{"compound": "TiZn2O4", "space_group": "Fd-3m", "system": "neutral zinc-site vacancy (VZn), 28-atom supercell", "method": "r²SCAN", "mean outward shift of the defect site's first shell of neighbours [Å]": 0.139, "largest shift of a host atom [Å]": 0.180}
{"compound": "C40 CrSi2", "space_group": "P6222", "system": "Li substituting for Si, 1 in 18", "method": "GGA-PBEsol", "remark": "doubtful", "net spin moment of the cell [μB]": 0.217, "largest spin moment on one atom [μB]": 0.050}
{"compound": "NbHfSrBaO6", "space_group": "F-43m", "method": "r²SCAN", "remark": "doubtful", "density of states within about 0.4 eV of the Fermi level [states/eV per atom]": 0.231}
{"compound": "GaInScN3", "space_group": "C2", "system": "neutral interstitial oxygen (O_i), 36-atom supercell", "method": "AM05", "calculated widest gap near the Fermi level [eV]": 1.942, "calculated gap between filled and empty levels [eV]": 1.942}